DFT results

With RPBE//rev-vdW-DF2, we obtain for the reaction Ru(cymene)(tmm)* + O* → Ru(CH2C(CH)CH2)(cymene)* + OH* on Ru(0001) (cymene: p-cymene, tmm: trimethylenemethane) an activation barrier from the separately adsorbed reactants of 0.49 eV.

With HSE06 ΔSCF on r2SCAN+rVV10 geometries, we obtain for a C atom (bonded to H, 2 C and Mg; one of 6 alike) of intact adsorbed MgCp2 on amorphous HfO2 with 6.7 OH per nm² (coverage 0.84 per nm²) (remark: not checked against measurements; one small patch, and a learned potential made the glass; partly dissociated, with a bond stretched by over 18%) a core-level C 1s binding-energy shift (relative to C bonded to H, 2 C and Mg in gaseous MgCp2) of -1.94 eV.

Calculations on Cd at the (101̄2)[12̄10] symmetric tilt grain boundary of hcp Ti (one impurity atom per 0.81 nm²) with r2SCAN (remark: only its sign was checked against measurements; the host has moments that may be an artifact) yield a Rice-Wang change in the work of separation per solute atom (negative if embrittling) (solute at its most stable site on either fracture surface) of -0.77 eV and a change in the work of separation per area (solute at its most stable site on either fracture surface) of -0.15 J/m².

With r2SCAN + Boltzmann transport with a constant mean free path, we obtain for perovskite LaPdO₃ (r2SCAN-relaxed structure, c < a < b) (remark: this method missed its lab check; the mean Hall coefficient's sign depends on the scattering that is assumed; the bands' parts of the mean Hall coefficient nearly cancel, so unequal scattering could change even its sign; so anisotropic that a polycrystal's value can lie far from the mean) an ordinary weak-field Hall coefficient at 295 K (negative if electron-like) (field along a) of -2.19 ×10⁻¹⁰ m³/C, an ordinary weak-field Hall coefficient at 295 K (negative if electron-like) (field along b) of 2.08 ×10⁻¹⁰ m³/C, an ordinary weak-field Hall coefficient at 295 K (negative if electron-like) (field along c) of -1.91 ×10⁻¹⁰ m³/C and an ordinary weak-field Hall coefficient at 295 K (negative if electron-like) (averaged over directions) of -0.673 ×10⁻¹⁰ m³/C.

Calculations on the H–vacancy complex (Hᵢ–Va_B) in c-boron monoarsenide (lowest-energy configuration for each charge state) with HSEsol (remark: not checked against measurements) yield a relaxation volume (charge -2, Fermi level at the valence band top) of 1.9 Å³, a relaxation volume (charge -2, Fermi level at the conduction band bottom) of 3.9 Å³, a slope of the formation energy with tensile biaxial strain in the (001) plane (charge -2, Fermi level at the valence band top) of -27 meV/%, a slope of the formation energy with tensile strain under uniaxial stress along [110] (charge -2, Fermi level at the valence band top, minimum over orientations) of -21 meV/% and a slope of the formation energy with tensile strain under uniaxial stress along [110] (charge -2, Fermi level at the valence band top, maximum over orientations) of -5 meV/%.

Calculations on a near-interface O vacancy with 2 N substituting for 2 adjacent O in model 2 of a-SiO₂ on a-InGaZnO₄ (1.2 Å from interface 1 on the amorphous InGaZnO₄ side) with HSE06 (remark: one site in one model) yield a net spin moment (charge state +3) of 1 μB and a largest Hirshfeld spin of one atom, on N (charge state +3) of 0.63 μB.

With transition-state theory on rev-vdW-DF2//r2SCAN+rVV10, we obtain for the reaction O-[C3H9Si]* + MoO2Cl2 → O-MoO2Cl* + [C3H9Si]Cl at a full inhibitor layer of chlorotrimethylsilane (bound by SiMe3Cl + H* → SiC3H9* + HCl; 2.7 per nm²), less one molecule per cell, on a-Al₂O₃ (7.2 OH/nm²) (1.11 nm² surface unit cell, gas-phase pressure of 10 Pa) (remark: not checked against measurements; one patch of a glass that a learned potential made; the slab has a lower form; with estimated vibrations) a log10 of the rate constant of the reaction from the adsorbed state in s⁻¹ (400 °C) of 2.3.

With ωB97M-V/SMD//B3LYP-D4, we obtain for the reaction of Si(OH)₃-NHSi(OH)₃ (SiN cluster model) with liquid water to break the Si-N bond (+3 explicit H2O, pure H2O, associative) (remark: this method missed its lab check) an electronic energy of the reactant complex relative to the separated reactants of -59.6 kJ/mol, an electronic energy of the first transition state relative to the separated reactants (Si-O forms) of -1.6 kJ/mol, an electronic energy of the first intermediate relative to the separated reactants (adduct) of -12.4 kJ/mol, an electronic energy of the second transition state relative to the separated reactants (2 H transfers) of 6.8 kJ/mol, an electronic energy of the second intermediate relative to the separated reactants (adduct) of -49.2 kJ/mol and an electronic energy of the third transition state relative to the separated reactants (Si-N breaks) of -42.9 kJ/mol.

Calculations on the reaction Si2H6(g) + H* → SiH3* + SiH4(g) (exchange with a surface group; the molecule's Si atom gives one of its own H atoms to the leaving group, and takes the surface's) at a surface Si atom on H-passivated Si(001)-(2×1) with one P atom immediately below the reaction site (2.36 nm² supercell) with rev-vdW-DF2//r2SCAN+rVV10 (remark: not checked against measurements) yield an activation barrier (from the adsorbed state) of 1.79 eV, a transition-state energy (relative to the separated reactants) of 1.45 eV, a reverse barrier (from the adsorbed products) of 1.91 eV and an overall barrier (largest rise from any state to a later one, desorption included) of 1.79 eV.

With r2SCAN+rVV10, we obtain for polar orthorhombic (Pca21) ZrO2 with La on 12.5% of the cation sites and compensating vacancies on 3.12% of the O sites, with the dopants filling adjacent cation planes in turn, normal to the polar phase's a axis (stress-free, Zr28La4O62 cell, lowest unconstrained path found for polarization reversal in 32 formula units) (remark: not checked against measurements; a more distorted form of the stress-free polar phase is lower) a switching barrier of 68.1 meV per formula unit.

Calculations on the interstitial O₂ molecule in InGaZnO₄ (amorphous, 3 K/ps cooling) (site adjoining a void, optimized at q = 0 to O₂ of spin multiplicity 3, one O with a 2.43 Å bond to Zn, the other with no M–O bond, ε_F at the CBM, chemical potential from O₂ gas) with HSE06 (relaxed in HSE06) (remark: a learned potential made the glass; not checked against measurements, and a related check on crystals missed; without dispersion; one site in one model) yield a formation energy (charge -1) of 0.34 eV and a formation energy (charge -2) of -0.27 eV.

Calculations on the gas-phase dissociative electron attachment e⁻ + AlMe(NH2)2 → AlMe(NH2) + NH2⁻ with PBE0-D3(BJ)//ωB97X-D3(BJ) (remark: not checked against measurements) yield a thermochemical threshold energy at 0 K of 3.86 eV.

Calculations on He trapped at a vacancy of Ta in TaN (P-6m2) (He next to 6 N and 8 Ta, including the vacancy's formation, He taken from He gas, removed Ta referred to the pure element) with r2SCAN (remark: not checked against measurements) yield a solution energy (without zero-point energy) of 4.73 eV and a solution energy (with zero-point energy) of 4.82 eV.

Calculations on H2 adsorbed on a full inhibitor layer of aniline (bound by aniline → C6H6N* + ½ H2; 2.6 per nm²) on clean Mo(110) (surface cell area 1.54 nm²) with rev-vdW-DF2//r2SCAN+rVV10 (remark: r2SCAN+rVV10 missed its lab check on layers' densities and losses) yield a molecular adsorption energy (negative if bound) of -0.06 eV.

Calculations on the H–N complex (Hᵢ–N_O) in sinoite (disilicon dinitride oxide) (charge +1, spin 1/2, about Cs symmetry, nucleus: O with 2 Si at 1.61 to 1.63 Å, 4.97 Å from the atom with the most spin, mean of 2 alike) with DD-PBE0 on HSE06 geometries yield an isotropic ¹⁷O hyperfine coupling a of -2.56 MHz, an axial ¹⁷O hyperfine coupling b (A∥ = a + 2b) of -0.74 MHz, a quadrupole coupling eQVzz/h of ¹⁷O of -5.30 MHz and a net spin on the atom (in its Voronoi cell) of 0.004 electrons.

Calculations on MoO₂Cl₂ + H₂ → MoH(O)(OH)Cl₂ (addition, gas phase) with transition-state theory with Eckart tunneling on r2SCAN-D4//ωB97X-D3(BJ) (remark: not checked against measurements; may be far slower at low pressure) yield a log10 of the rate constant in cm³ molecule⁻¹ s⁻¹ (100 °C, high-pressure limit) of -34.3, a log10 of the rate constant in cm³ molecule⁻¹ s⁻¹ (200 °C, high-pressure limit) of -29.9, a log10 of the rate constant in cm³ molecule⁻¹ s⁻¹ (300 °C, high-pressure limit) of -26.8 and a log10 of the rate constant in cm³ molecule⁻¹ s⁻¹ (400 °C, high-pressure limit) of -24.6.